First-principles data

Formula & Space group & Case & Method & Result \\
\hline
sodium thallide (NaTl) & Pm$\bar{3}$m & (110) surface, film thickness 10.9 Å & PBE+D3(BJ) & work function 2.9 eV \\
Zn2SSe & R3m & (11-20) surface, 7.8 Å film & GGA-PBEsol & ionization energy 5.9 eV \\
SiGe$_{2}$N$_{4}$(010) & P2$_{1}$/m & film thickness 7.6 Å & GGA-PBEsol & ionization energy 5.9 eV \\
NaBi & P4/mmm & (110) surface, 9.6 Å film & PBE+D3 & surface energy 0.4 J/m² \\